C-type Y₂O₃, F substitutional on O, net magnetization 0 μB (q = +1), 1 μB (q = 0) by HSE06 + one-dimensional multiphonon theory (remark: from an extrapolated curve; such values missed their lab check badly, and real capture can be far faster) => direct multiphonon capture cross-section at 150 K (electron capture at charge +1) 1.4e-14 cm²